First-principles data

## MnFeGe4 [#97], (100) surface, 11.7 Å film
PBEsol results
work function φ: 4.63 eV